{"formula": "La3YV4O16", "sg": "C222", "case": "at 600 K", "xc": "r²SCAN", "cubic forces at classical thermal displacements percent of harmonic": 19, "four phonon percent of heat carrying phonons scattering": 16, "tunnelling percent of conductivity": 23}
{"formula": "V3O4F2", "sg": "Pmn21", "xc": "r²SCAN+U", "nearest neighbours (V–O) [Å]": 1.84, "nearest neighbours (V–F) [Å]": 2.04}
{"formula": "Heusler Co2MnSn", "case": "at 600 K", "xc": "r²SCAN", "frequency below which heat is carried (50%) [cm-1]": 114, "frequency below which heat is carried (90%) [cm-1]": 218}
{"formula": "Ag3NiF7", "sg": "C2/m", "xc": "r²SCAN+U", "nearest neighbours (Ni–F) [Å]": 1.97, "nearest neighbours (Ag–F) [Å]": 2.06}
{"formula": "PdCuAsO", "sg": "P4/nmm", "xc": "r²SCAN", "nearest neighbours (Cu–O) [Å]": 1.98, "nearest neighbours (Pd–As) [Å]": 2.46}
{"formula": "CuAl3As2Se2", "sg": "P-4m2", "xc": "r²SCAN", "mean on site force constant (Cu) [N/m]": 61, "mean on site force constant (Al) [N/m]": 162, "mean on site force constant (As) [N/m]": 184, "mean on site force constant (Se) [N/m]": 142}
{"formula": "MgHfN2", "sg": "R-3m", "xc": "r²SCAN", "highest phonon frequency [cm-1]": 687, "highest longitudinal phonon frequency at gamma [cm-1]": 675, "mean phonon frequency [cm-1]": 364, "Debye temperature of the mean phonon frequency [K]": 699, "widest phonon gap [cm-1]": 0, "zero point energy [meV/atom]": 67.8}
{"formula": "RbCuO2", "sg": "Cmcm", "xc": "r²SCAN", "static dielectric constant": 6.1}